Calculated properties

MnWF6 in R-3, rhombohedral by PW91 => average DOS within approximately ±0.2 eV of the Fermi level 0.838 states/eV per atom, spin polarization ratio near the Fermi energy -100 %, maximum site-projected spin moment 4.563 μB